First-principles data

## MgGeN2 (space group P3m1), (11-20) surface plane, 11.2 Å thick
SCAN results
ionization potential: 5.0 eV

## ordered Ge0.5Si0.5O2 (space group P2_1/c), (001) surface plane, 4.7 Å thick
DFT-LDA results
ionization potential: 8.4 eV

## In2AlP3 (space group P3m1), (11-20) surface plane, 6.1 Å thick
HSE06@PBE results
ionization potential: 5.8 eV

## Zn2SSe (space group P63mc), (10-10) surface, 3.4 Å film
HSEsol results
ionization potential: 6.5 eV